Calculated properties

| formula | system | method | remark | result |
|---|---|---|---|---|
| gaseous SiHCl3 | 10 Pa in 100 Pa of N2 | unimolecular rate theory on r2SCAN-D4//PBE0-D3(BJ) | the same calculation in ωB97M-V missed its lab check on main-group rates | log10(total rate constant/s⁻¹) for single-step unimolecular thermal decomposition at 100 °C -23.5; log10(total rate constant/s⁻¹) for single-step unimolecular thermal decomposition at 200 °C -15.6; log10(total rate constant/s⁻¹) for single-step unimolecular thermal decomposition at 300 °C -10.5; log10(total rate constant/s⁻¹) for single-step unimolecular thermal decomposition at 400 °C -7.0; temperature needed for one-step unimolecular decomposition at a total rate of 0.01 s⁻¹ 640 °C |
| isolated system of one neutral titanium atom and one neutral zirconium atom | lowest electronic state found, relative to the separate atoms | scalar-relativistic MP2 | not checked against measurements; far from CCSD(T), as second order isn't enough | interaction energy at a separation of 1.3 Å 24.02 eV; interaction energy at a separation of 1.4 Å 12.51 eV; interaction energy at a separation of 1.5 Å 5.334 eV; interaction energy at a separation of 1.8 Å -3.380 eV |
| SiH(CH₃)₂(a) → Si(CH₃)₂(a) + H(a) on the Ni(111) facet | - | optB88-vdW//rev-vdW-DF2 | the same calculation in rev-vdW-DF2 missed its lab check | activation energy from the adsorbed reactant 0.02 eV |
| an isolated pair of neutral Kr and Nb atoms | lowest electronic state found, positive if the Nb end is positive | scalar-relativistic r2SCAN | - | dipole moment at a separation of 1.3 Å -0.43 D; dipole moment at a separation of 1.4 Å -0.12 D; dipole moment at a separation of 1.5 Å -0.16 D; dipole moment at a separation of 1.6 Å -0.35 D; dipole moment at a separation of 1.8 Å -0.76 D; dipole moment at a separation of 2 Å -1.13 D |
| vacuum-separated Hf₀.₅Zr₀.₅O₂ (211) slab containing 3 cation planes and constructed from the antipolar orthorhombic structure (space group Pbca) | indexed on a 10.0 × 5.2 × 5.1 Å cell, Hf and Zr in alternate planes, bare | one-shot HSE06 on r2SCAN+rVV10 orbitals and geometries | this method missed its lab check; the k-mesh can miss a band edge | ionisation potential from the bulk valence band maximum averaged over the two faces 8.24 eV |
| gas-phase reaction Hf(CH2tBu)Cl3 → HfCl3 + CH2tBu | - | a collision-limit estimate on ωB97M(2)//PBE0-D3(BJ) | not checked against measurements | upper-limit estimate of log10(k∞ / s⁻¹) at T = 200 °C -15.2; upper-limit estimate of log10(k∞ / s⁻¹) at T = 300 °C -9.1; upper-limit estimate of log10(k∞ / s⁻¹) at T = 400 °C -4.8 |
| reaction CH4* → CH3* + H* on Al-terminated RuAl(100) precovered with 5.6 CH3 per nm² | 1.07 nm² cell | harmonic transition-state theory on rev-vdW-DF2 | this method missed its lab check on clean surfaces' barriers | base-10 logarithm of the forward reaction rate constant in s⁻¹ at 200 °C -3.6; base-10 logarithm of the forward reaction rate constant in s⁻¹ at 300 °C -1.1; base-10 logarithm of the forward reaction rate constant in s⁻¹ at 400 °C 0.6; base-10 logarithm of the reaction probability per incident gas molecule at 300 °C, if not blocked by the layer -13.2 |
| organosilicate glass (SiCOH) with 25% of its bridges as Si-CH₂-Si (Si₃₂C₁₆O₄₈H₃₂ model) | one Ar atom | PBE0-D3(BJ) on r2SCAN+rVV10 geometries | not checked against measurements; the glass is a bond-switching model | median permeation barrier over 5 cells (highest point on the lowest-barrier path through the glass, relative to the free gas) 0.69 eV; median migration energy Em of 5 model cells (deepest site to the peak of the lowest-barrier path across the glass) 0.90 eV |